First-principles data

When the 24 Zn atoms in low-density a-InGaZnO4 (ρ = 4.75 g/cm³) (melt-quench model no. 2, without defects) is calculated with LAK on r²SCAN geometries (remark: such values missed their lab check; a learned potential made the glass), the mean absolute ⁶⁷Zn quadrupolar coupling constant C_Q over all sites is 29.4 MHz, the mean zinc-67 quadrupolar coupling magnitude C_Q for the 4 atoms with 3 oxygen nearest neighbours is 53.2 MHz and the mean zinc-67 quadrupolar coupling magnitude C_Q for the 18 atoms with 4 oxygen nearest neighbours is 24.8 MHz.